DFT results

compound; case; functional; remark; result
amorphous SiO2 with 4.1 OH per nm²; "band of the Si-O stretch of O bonded to Hf and Si (mixed with the antisymmetric Hf-O stretch of O bonded to Hf and Si; the lower in wavenumber of 2 such; one mode per cell) at the reacting site after the step (O)2HfCl2* + H2O → (O)2HfCl(OH)* + HCl (earlier: HfCl4 binds at O-H and loses Cl as HCl, then the grafted group loses Cl as HCl to another O-H), 1.5 nm² cell"; rev-vdW-DF2; "one small patch, and a learned potential made the glass; the product may have lower forms"; mean length of the bonds involved in the stretch 1.610 Å
(1̄11) facet of monoclinic HfO₂ hydroxylated to 2.3 terminal and 2.3 bridging OH sites per nm²; band of the O-H stretch of hydrogen-bonded OH bonded to two Hf (one mode per cell) at the reacting site before the step OH* + MeSO3H → O3SMe* + H2O, 1.3 nm² cell; r2SCAN+rVV10; -; "mean length of the bonds involved in the stretch 0.997 Å; axial component of the bond's Cartesian interatomic force constant 34.0 eV/Å²; H-bond length d(H···O) 1.73 Å"
amorphous InGaZnO₄ with 6.9 OH/nm²; band of the antisymmetric W-F stretch of F bonded to W (one mode per cell) at the reacting site before the step O-H* + O-WF5* → (O)2WF4* + HF (earlier: WF6 binds at O-H and loses F as HF), 1.2 nm² cell; rev-vdW-DF2; one small patch, and a learned potential made the glass; mean length of the bonds involved in the stretch 1.921 Å
otherwise H-saturated Si(110) surface; band of the Si-H stretch of SiH bonded to Ge and two Si (one mode per cell) beside the reacting site before the step AsH3(g) → AsH2* + H* (at two bonded surface atoms (bare Ge and bare Ge)), 1.3 nm² cell; GGA-PBEsol; -; mean length of the bonds involved in the stretch 1.513 Å
bare Ir(111); "band of the C-C stretch of CH bonded to two C and Ru (mixed with the C-C stretch of CH2 bonded to two C; bend of CH bonded to two C and Ru; the higher in wavenumber of 2 such; 2 modes per cell) at the reacting site after the step Ru(EtCp)2 → C14H17Ru* + H* (Ru(EtCp)2 dissociates at a C-H bond of an ethyl's CH3), 1.0 nm² cell"; rev-vdW-DF2; the product may have lower forms; mean length of the bonds involved in the stretch 1.433 Å
bare Mo(110); band of the symmetric C-H stretch of CH3 bonded to three Mo (one mode per cell) at the reacting site before the step Me* → CH2* + H* (earlier: Me is adsorbed alone), 1.1 nm² cell; r2SCAN+rVV10; -; "mean length of the bonds involved in the stretch 1.121 Å; axial component of the bond's Cartesian interatomic force constant 23.6 eV/Å²"
clean Si0.25Ge0.75(001)-2×1; band of the Si-H stretch of SiH2 bonded to C and Si (2 modes per cell) at the reacting site after the step SiH3CH3(g) → SiH2CH3* + H* (at the two atoms of one dimer (bare Si and bare Si)), 2.5 nm² cell; rev-vdW-DF2; the product may have lower forms; mean length of the bonds involved in the stretch 1.501 Å
adsorbate-free GaN(101̄0); "band of the symmetric N-C stretch of CH3 bonded to N (mixed with the rock of CH3 bonded to N; one mode per cell) at the reacting site after the step SiMe3(NMe2) → SiMe3* + NMe2*, 1.0 nm² cell"; GGA-PBEsol; the product may have lower forms; mean length of the bonds involved in the stretch 1.442 Å
otherwise H-saturated Ge(110) surface; band of the antisymmetric B-H stretch of BH2 bonded to two Ge (one mode per cell) at the reacting site after the step B2H6(g) → BH3* + BH3(g) (at two bonded surface atoms (bare Ge and bare Ge)), 1.4 nm² cell; rev-vdW-DF2; the product may have lower forms; mean length of the bonds involved in the stretch 1.201 Å
pristine Ru(0001); band of the symmetric Ru-F stretch of F bonded to three Ru (one mode per cell) at the reacting site before the step WF5* → WF4* + F* (earlier: WF6 dissociates at its bond to F), 1.0 nm² cell; rev-vdW-DF2; -; mean length of the bonds involved in the stretch 2.255 Å
NH₂/NH-terminated β-Si₃N₄(0001) (6.0 NH₂ nm⁻², 6.0 NH nm⁻²); "band of the symmetric Si-Cl stretch of Cl bonded to Si (mixed with the skeletal bend at SiH bonded to two Cl and N; one mode per cell) at the reacting site after the step N-H* + SiHCl3 → N-SiHCl2* + HCl, 1.5 nm² cell"; rev-vdW-DF2; the product may have lower forms; mean length of the bonds involved in the stretch 2.082 Å
Si₀.₅Ge₀.₅(100) with OH bonded to each dimer's Si and H bonded to its Ge, alternating from side to side along the dimer row; "band of the Si-O stretch of OH bonded to Si (mixed with the bend of OH bonded to Si; motion of the slab's own bonds; the lower in wavenumber of 2 such; 2 modes per cell) at the reacting site before the step O-H* + Hf(NMe2)4 → O-Hf(NMe2)3* + HNMe2, 1.2 nm² cell"; r2SCAN+rVV10; one random arrangement of the alloy; "mean length of the bonds involved in the stretch 1.660 Å; axial component of the bond's Cartesian interatomic force constant 24.4 eV/Å²; contribution of the assigned motion to the band 56 %"
adsorbate-free AlN(101̄0); "band of the antisymmetric Al-N stretch of N bonded to three Al and Hf (the 3rd highest in wavenumber of 3 such; one mode per cell) at the reacting site after the step Hf(NMe2)4 → Hf(NMe2)3* + NMe2*, 0.9 nm² cell"; rev-vdW-DF2; the product may have lower forms; mean length of the bonds involved in the stretch 1.925 Å
bare Al(111); "band of the Al-Mo stretch of Mo bonded to four Al, two Cl and O (mixed with the motion of the slab's own bonds; one mode per cell) at the reacting site after the step MoO2Cl2 → MoOCl2* + O*, 1.1 nm² cell"; rev-vdW-DF2; the product may have lower forms; mean length of the bonds involved in the stretch 2.624 Å
OH-terminated 4H-SiC(0001) (one OH per surface Si atom); "band of the O-H stretch of hydrogen-bonded OH bonded to Si (the highest in wavenumber of 3 such; 3 modes per cell) at the reacting site after the step O-H* + HfCl4 → O-HfCl3* + HCl, 1.0 nm² cell"; r2SCAN+rVV10; "an idealized termination; the product may have lower forms"; "mean length of the bonds involved in the stretch 0.970 Å; axial component of the bond's Cartesian interatomic force constant 45.8 eV/Å²; H-bond length d(H···O) 2.15 Å"